compound, space group, method, result, measured
WTe2, R3m, DFT (r2SCAN), refractive indices for light polarised (across c) 4.192; refractive indices for light polarised (along c) 2.805, -
KCa2(HPO4)(H2PO4)3·2H2O, P1, DFT (r2SCAN), refractive indices for light polarised (at θ = 65° from z and φ = −108° from x) 1.533; refractive indices for light polarised (at θ = 45° from z and φ = 134° from x) 1.545; refractive indices for light polarised (at θ = 55° from z and φ = 1° from x) 1.556, -
3R-GaSe, -, r2SCAN and r2SCAN+rVV10, refractive indices for light polarised (across c) 2.726; refractive indices for light polarised (along c) 2.393, "GaSe (phase not stated): refractive index = 2.91 (single crystal, at 1060 nm, in the basal plane, 293 K), refractive index = 2.57 (single crystal, at 1060 nm, along c, 293 K)"
ordered GeSe0.5S0.5, "Pmc2_1, No. 26", r2SCAN and r2SCAN+rVV10, refractive indices for light polarised (along a) 3.508; refractive indices for light polarised (along b) 3.385; refractive indices for light polarised (along c) 3.421, -
AlPS4, "I-4, No. 82", DFT (r2SCAN), refractive indices for light polarised (across c) 2.165; refractive indices for light polarised (along c) 2.197, -
wurtzite BeTe, -, DFT (r2SCAN), refractive indices for light polarised (across c) 2.602; refractive indices for light polarised (along c) 2.636, BeTe (F-43m): refractive index = 2.65 (at 589 nm)
Cu3VTeS3, R3m, DFT (r2SCAN), refractive indices for light polarised (across c) 2.769; refractive indices for light polarised (along c) 2.825, -
GaPO2S2, "C2, No. 5", DFT (r2SCAN), refractive indices for light polarised (at θ = 30° from z and φ = 180° from x) 1.858; refractive indices for light polarised (along b) 1.886; refractive indices for light polarised (at θ = 60° from z and φ = 0° from x) 1.995, -
AgAlGeSe4, I-4, r2SCAN and r2SCAN+rVV10, refractive indices for light polarised (across c) 2.558; refractive indices for light polarised (along c) 2.591, -
ordered Mg0.75Cd0.25Te, "P-4m2, No. 115", DFT (r2SCAN), refractive indices for light polarised (across c) 2.345; refractive indices for light polarised (along c) 2.330, -
GaInZnSe3S, "P1, No. 1", DFT (r2SCAN), refractive indices for light polarised (at θ = 79° from z and φ = 148° from x) 2.520; refractive indices for light polarised (at θ = 56° from z and φ = −115° from x) 2.528; refractive indices for light polarised (at θ = 36° from z and φ = 43° from x) 2.550, -
AuSiAs, "C2, No. 5", DFT (r2SCAN), refractive indices for light polarised (at θ = 55° from z and φ = 0° from x) 3.544; refractive indices for light polarised (along b) 4.727; refractive indices for light polarised (at θ = 35° from z and φ = 180° from x) 4.743, -
4H-ZnS, -, DFT (r2SCAN), refractive indices for light polarised (across c) 2.322; refractive indices for light polarised (along c) 2.334, "ZnS (wurtzite, P63mc): refractive index = 2.356 (at 589 nm, in the basal plane); ZnS (α, P63mc): refractive index = 2.368 (at 600 nm, along c, 298 K)"
AuBrF6, "P2_1, No. 4", r2SCAN and r2SCAN+rVV10, refractive indices for light polarised (at θ = 58° from z and φ = 180° from x) 1.494; refractive indices for light polarised (at θ = 32° from z and φ = 0° from x) 1.681; refractive indices for light polarised (along b) 1.851, -
InPSe3S, "P1, No. 1", r2SCAN and r2SCAN+rVV10, refractive indices for light polarised (at θ = 65° from z and φ = −86° from x) 2.455; refractive indices for light polarised (at θ = 87° from z and φ = −177° from x) 2.505; refractive indices for light polarised (at θ = 25° from z and φ = 87° from x) 2.578, -
MgGeP2, I-42d, DFT (r2SCAN), refractive indices for light polarised (across c) 2.864; refractive indices for light polarised (along c) 2.963, -
Sn3WP6O24, "R3, No. 146", DFT (r2SCAN), refractive indices for light polarised (across c) 1.721; refractive indices for light polarised (along c) 1.706, -
In4SnS8 (indium tin sulfide), "R3m, No. 160", DFT (r2SCAN), refractive indices for light polarised (across c) 2.536; refractive indices for light polarised (along c) 2.581, -
Ag2B2Se3S, C2, DFT (r2SCAN), refractive indices for light polarised (at θ = 87° from z and φ = 0° from x) 2.694; refractive indices for light polarised (along b) 2.867; refractive indices for light polarised (at θ = 3° from z and φ = 180° from x) 2.877, -
YAgS2 (yttrium silver sulfide), "P3m1, No. 156", DFT (r2SCAN), refractive indices for light polarised (across c) 2.490; refractive indices for light polarised (along c) 2.494, -
Ba2GeS5, Cm, r2SCAN and r2SCAN+rVV10, refractive indices for light polarised (at θ = 68° from z and φ = 0° from x) 2.193; refractive indices for light polarised (at θ = 22° from z and φ = 180° from x) 2.238; refractive indices for light polarised (along b) 2.254, -
ordered AgIn0.5Al0.5Se2, "I-4, No. 82", r2SCAN and r2SCAN+rVV10, refractive indices for light polarised (across c) 2.654; refractive indices for light polarised (along c) 2.627, -
Ge4SiS6, "Cc, No. 9", DFT (r2SCAN), refractive indices for light polarised (at θ = 82° from z and φ = 180° from x) 2.623; refractive indices for light polarised (along b) 2.743; refractive indices for light polarised (at θ = 8° from z and φ = 0° from x) 2.811, -
KNbO3, Amm2, DFT (r2SCAN), refractive indices for light polarised (along a) 2.302; refractive indices for light polarised (along b) 2.207; refractive indices for light polarised (along c) 2.124, "refractive index = 2.33 (perovskite, single crystal, at 514 nm, in the basal plane, 298 K), refractive index = 2.17 (single crystal, at 633 nm, along c)"